thallous iodide in Cmcm; r2SCAN+rVV10; electron effective mass m*: 0.28 mₑ